Crystal & Space group & System & Theory & Remark & Result \\
\hline
transition state of the gas-phase abstraction Ir(MeCp)(chd) + CH3 → Ir(cyclo[C(CH2)CHCHCHCH])(chd) + CH4 & - & doublet path; chd: 1,3-cyclohexadiene & ωB97X-D3(BJ) & - & magnitude of the imaginary wavenumber 1786 cm-1; sum of Hirshfeld charges on the atoms of the first reactant 0.01 e; total spin population on the atoms of the first reactant 0.48 \\
Xe–Pb pair (neutral atoms, isolated) & - & lowest electronic state found, spin-unrestricted & scalar-relativistic CCSD(T) & unlike r2SCAN's & number of unpaired electrons (nα − nβ) at r = 0.6 Å 2; number of unpaired electrons (nα − nβ) at r = 0.7 Å 2 \\
oxygen-deficient Dy-doped rutile TiO2 (2 Ti-site Dy and 1 O vacancy in 12 f.u.) & - & lowest arrangement found, stress-free, space group P1, the ideal rutile cell's axes a ≤ b & r2SCAN+rVV10 & not checked against measurements; the rutile cell is partly reconstructed; the rutile cell can't hold a distortion that may lower it; the cell is polar, so this may be a frozen ferroelectric's response; undoped rutile TiO2 comes out much too soft; includes local shifts around the defects & ionic polarization P_ion (nominal charges) 9.4 μC cm⁻² \\
a-HfO2 with an OH site density of 6.7 sites/nm² & - & reaction O-H* + HfCl4 → O-HfCl3* + HCl at a full inhibitor layer of hexanethiol (bound by HexSH + OH* → C6H13S* + H2O; 4.2 per nm²), 1.19 nm² cell, gas at 10 Pa & transition-state theory on optB88-vdW//r2SCAN+rVV10 & not checked against measurements; from a constrained structure, not a true saddle; one patch of a glass that a learned potential made; the separated products may be too high; the true top may be higher; with estimated vibrations & log10(r_net / s⁻¹) per site at 150 °C, competing reactions neglected -6.4; log10(r_net / s⁻¹) per site at 250 °C, competing reactions neglected -5.4; log10(r_net / s⁻¹) per site at 350 °C, competing reactions neglected -4.7 \\
the aqueous equilibrium [BiCl4(H2O)2]⁻ + Cl⁻ ⇌ [BiCl5(H2O)]²⁻ + H2O & - & - & r2SCAN-D4/SMD//B3LYP-D4 with 12 explicit outer waters & the same calculation in ωB97M-V/SMD missed its lab check; the method's mean absolute error on like measurements is 1.9 log units; a species may have a lower form & log₁₀ K_bind (25 °C) -2.4 \\
diamond cubic Si & - & substitutional Gd (Gd_Si) & r2SCAN with HSE06 band edges & not converged with the cell's size; a charge may not be stable; this method missed its lab check; 4f levels left out & (0/+1) donor level above the valence band 0.52 eV; (0/+1) donor level below the conduction band 0.62 eV; (-1/0) acceptor level above the valence band 0.72 eV; (-1/0) acceptor level below the conduction band 0.42 eV \\
gas-phase dissociative ionization e⁻ + (SiMe2OMe)2O → (CH3)2SiOSi(CH3)2OCH3⁺ (rearranged) + OCH3 + 2 e⁻ & - & parent molecule: 1,3-dimethoxytetramethyldisiloxane & r2SCAN-D4//ωB97X-D3(BJ) & not checked against measurements & thermodynamic energy threshold E_thr at 0 K 9.78 eV \\
Y2BiO2 & I4/mmm & r2SCAN structure & HSE & - & ρ₀λ product along a (constant mean free path approximation) 17.6 ×10⁻¹⁶ Ω m²; ρ₀λ product along c (constant mean free path approximation) 8900 ×10⁻¹⁶ Ω m²; resistivity-mean free path product ρλ in the constant-λ approximation (from the orientationally averaged conductivity) 26.4 ×10⁻¹⁶ Ω m² \\